DFT results

## cubic ordered In0.25Ga0.75As in P-43m, no. 215
r²SCAN+SOC results
remark: The undoped crystal's own electrons and holes change the coefficient by 10 μV/K or more up to 10¹⁸ per cm³ at 600 K and up to 10¹⁹ at 900 K, and the second set's often at heavier doping and lower temperature too. Those values hang on the gap, and on giving electrons and holes the same relaxation time. r2SCAN usually makes a gap too narrow. HSE06 gives these bands a gap of 0.89 eV
intrinsic carrier conc. (T = 300 K): 6.3e+13 cm^-3
intrinsic carrier conc. (T = 600 K): 3.5e+16 cm^-3
intrinsic carrier conc. (T = 900 K): 4.1e+17 cm^-3

## monoclinic AgBi2S3Cl in P21/m, no. 11, electrons as charge carriers
r²SCAN+SOC results
remark: The undoped crystal's own electrons and holes change the coefficient by 10 μV/K or more up to 10¹⁹ per cm³ at 900 K, and the second set's often at heavier doping and lower temperature too. Those values hang on the gap, and on giving electrons and holes the same relaxation time. r2SCAN usually makes a gap too narrow. HSE06 gives these bands a gap of 1.16 eV
Seebeck coefficient S at T = 900 K and doping concentration 1e+18 cm⁻³: -57 μV K⁻¹
Seebeck coefficient S at T = 900 K and doping concentration 1e+19 cm⁻³: -371 μV K⁻¹
Seebeck coefficient S at T = 900 K and doping concentration 1e+20 cm⁻³: -228 μV K⁻¹
Seebeck coefficient S at T = 900 K and doping concentration 1e+21 cm⁻³: -85 μV K⁻¹

## monoclinic Yb(OH)2Cl in P21/m, no. 11
r²SCAN+rVV10 and HSE06 results
wavenumber of the highest-lying longitudinal polar phonon: 3712 cm⁻¹

## monoclinic Ba3OSe2 in C2/c, no. 15
r²SCAN+rVV10 results
root-mean-square displacement of selenium atoms along a at 298 K: 0.148 Å
rms displacement of Se along the b axis at 298 K: 0.117 Å
rms vibrational amplitude of selenium in the c direction at 298 K: 0.116 Å

## monoclinic Ga2S3 in Cm, no. 8, T/K = 300
r²SCAN+rVV10 results
median group velocity of heat-carrying phonons along the direction of highest thermal conductivity: 2.1 km/s
median relaxation time of heat-carrying phonons along the highest-κ direction: 18 ps

## rhombohedral Ca3PtO6 in R-3, no. 148, T/K = 600
DFT (r2SCAN) results
ω at 50% κph accumulation: 57 cm⁻¹
ω at 90% κph accumulation: 144 cm⁻¹

## Cu2SiS3 in Cmc21
DFT (r2SCAN) results
average linear coefficient of thermal expansion (CTE) at 1000 K: 12.7 ppm/K
average linear coefficient of thermal expansion (CTE) at 1300 K: 12.8 ppm/K

## CaBi2RuO6 in C2
r²SCAN and HSE06 results
stiffness matrix element C11: 181 GPa
stiffness matrix element C12: 28.2 GPa
stiffness matrix element C13: 36.2 GPa
stiffness matrix element C22: 78.5 GPa
stiffness matrix element C23: 33.8 GPa
stiffness matrix element C33: 110 GPa